DFT results

With DFT-HSE06, we obtain for a Si atom occupying an Al lattice site neighboring a Cl atom occupying an O lattice site in alpha-aluminum(III) oxide [R$\bar{3}$c] (charge -1, spin 1/2, about C1 symmetry, nucleus: O with 1 Si at 1.87 Å and 3 Al at 1.88 to 1.95 Å, 1.87 Å from the atom with the most spin) an isotropic ¹⁷O HFCC of -24.2 MHz, an A$_{dip}$(¹⁷O) (A∥ = A$_{iso}$ + 2A_dip) of -6.31 MHz, a ¹⁷O quadrupole coupling constant of -1.84 MHz, an asymmetry parameter of the electric-field-gradient (EFG) tensor of 0.82, a Voronoi spin population of the atom of 0.045 electrons and a local s-channel spin population (PAW-sphere projection) of 0.003 electrons.